DFT results

* Mg3CdZn2O6 [P3m1], +2% biaxial strain in the (0001) plane: PBE elastic strain energy 4.985 meV per atom, average in-plane stress (tensile positive) 3.071 GPa
* ZnSnO3 [C2/m], at 6 GPa: PBE longest Sn bond length in the first coordination shell 2.201 Å, relative volume variation -4.605 %